Within r2SCAN+rVV10, yttrium metaborate in C2/c is found to have an enthalpy of formation of -3.0 eV per atom.

NdTe5 in Pnma was studied in r2SCAN+D4, where its enthalpy of formation equals -0.7 eV per atom.

Within DFT (r2SCAN), Ca2In3Sn3 in Pmmm is found to have an enthalpy of formation of -0.4 eV per atom.

Within r2SCAN+rVV10, Bi2SeS2 in Pnma is found to have an enthalpy of formation of -0.4 eV per atom.